Simulation summary

| compound | space group | case | functional | result |
|---|---|---|---|---|
| HfPt₄S₄Se₆ | #12 | - | r2SCAN+D3(BJ) | mean atomic volume 21.2 Å³ per atom |
| ClIRb | #63 | - | DD-RSH-CAM | calculated VBM–CBM gap 5.14 eV |
| MoPdSe₆Zr | #8 | Pdᵢ (q = 0), 27-atom cell | r2SCAN | density of electronic states g(E) within roughly 0.4 eV on either side of the Fermi level 0.320 states/eV per atom |
| GaPd₃Pt₁₂ | #123 | - | r2SCAN | density of electronic states g(E) within roughly 0.4 eV on either side of the Fermi level 1.204 states/eV per atom |